First-principles data

DFT-PBEsol run on Ca2ZnGa7 in P-4m2, neutral Zn-on-Ga antisite (site 1 of 5), 30-atom cell finished: density of states within about 0.4 eV of the Fermi level = 0.259 states/eV per atom
hybrid DFT (HSE06) run on YNiIn2 intermetallic in Cmcm, nickel-site cobalt (CoNi), 1 in every 8 substituted finished: substitution energy = 1.3 eV
optB86b-vdW run on Sr2ZnGa3Al4 intermetallic in P-4m2, gallium-site gold (AuGa) (4-fold site), 1 in every 12 substituted finished: density of states within about 0.4 eV of the Fermi level = 0.273 states/eV per atom
DFT (r2SCAN) run on Al2PAs(110) slab in I-42d, 5.9 Å thin film finished: electron affinity = 5.0 eV
DFT-PBEsol run on TaPd14Cu in P4/mmm, Fe substituting for Pd (site 3 of 5), 1 in 28 finished: spin polarisation near the Fermi level = -5.28 %, net spin moment of the cell = 4.435 μB, largest spin moment on one atom = 3.334 μB
hybrid DFT (HSE06) run on PbCdOCl2 in P2_1/c finished: calculated band gap = 4.5 eV
PET-OMat-S (machine-learned potential) run on TaWCr2 in P4/mmm finished: shear modulus (Hill average) = 94.78 GPa, Young's modulus (Hill average) = 251.9 GPa, elastic constant C11 = 364.9 GPa, elastic constant C12 = 217.9 GPa, elastic constant C13 = 153.3 GPa, elastic constant C33 = 429.2 GPa
DFT-PBEsol run on RuCo3Ni3 intermetallic in R3m, (11-20) slab, 5.0 Å thin film finished: surface energy = 2.8 J/m2